DFT results

Formula & Space group & Functional & Result & observed \\
\hline
Ni4InGe & P-6m2 & PET-OMat-S (machine-learned potential) & average volume per atom 12.9 A^3/atom & - \\
TaSi2 & P6/mmm & GGA-PBEsol & E_f -0.08 eV/atom & TaSi2 (P6222): formation enthalpy = -0.402 eV/atom (298 K) \\